## tetragonal vanadium difluoride (001) (space group P4₂/mnm, #136), 8.1 Å thin film
PW91 results
remark: doubtful: it includes the strain energy of another functional's geometry
surface energy γ: 1.00 J/m²

## monoclinic ordered Ge₀.₅Si₀.₅O₂ (001) (space group P2₁/c, #14), 9.4 Å thin film
DFT-PBEsol results
remark: doubtful: it includes the strain energy of another functional's geometry
surface energy γ: 1.78 J/m²

## Ag2Se (space group Cmcm), (100) surface, 6.9 Å film
DFT-PBEsol results
surface energy γ: 0.38 J/m²

## monoclinic scandium orthotantalate (001) (space group C2/m, #12), 19.5 Å thin film
DFT-PBEsol results
surface energy γ: 0.71 J/m²

## hexagonal TiBeB (112̄0) (space group P6̄m2, #187), 8.2 Å thin film
PET-OMAD-S (machine-learned potential) results
surface energy γ: 3.46 J/m²

## trigonal Ca₂SbCl (112̄0) (space group P3m1, #156), 11.4 Å thin film
DFT (LDA) results
remark: doubtful: it includes the strain energy of another functional's geometry
surface energy γ: 0.56 J/m²

## rock-salt hafnium(III) nitride (110) (space group Fm3̄m, #225), 11.3 Å thin film
DFT-PBEsol results
remark: doubtful: it includes the strain energy of another functional's geometry
surface energy γ: 2.95 J/m²

## orthorhombic ordered In₀.₅Ga₀.₅P (100) (space group Pmn2₁, #31), 4.0 Å thin film
DFT-PBEsol results
surface energy γ: 0.61 J/m²

## orthorhombic PtIrGeSi (100) (space group Pmn2₁, #31), 5.4 Å thin film
DFT (r2SCAN) results
surface energy γ: 1.76 J/m²

## monoclinic strontium chromate(VI) (space group P2₁/c, #14), (001) slab, 10.3 Å thin film
DFT-PBE results
remark: doubtful: it includes the strain energy of another functional's geometry
surface energy γ: 0.25 J/m²

## monoclinic FeMnB₈ (110) (space group P2/m, #10), 5.0 Å thin film
DFT (LDA) results
remark: doubtful: it includes the strain energy of another functional's geometry
surface energy γ: 2.16 J/m²

## cubic FeTi (110) (space group Pm3̄m, #221), 8.2 Å thin film
WC results
remark: doubtful: it includes the strain energy of another functional's geometry
surface energy γ: 2.82 J/m²

## hexagonal PbPt (101̄0), 7.5 Å thin film
SevenNet-0 (machine-learned potential) results
surface energy γ: 0.49 J/m²

## ZrTiSi2 (space group P21/m), (010) surface, 5.6 Å film
DFT-PBE results
surface energy γ: 1.80 J/m²

## KFe2As2 (space group I4/mmm), (101) surface, 3.6 Å film
SevenNet-l3i5 (machine-learned potential) results
surface energy γ: 1.05 J/m²

## trigonal CuAgCl₂ (112̄0) (space group P3m1, #156), 5.9 Å thin film
DFT-PBE results
surface energy γ: -0.01 J/m²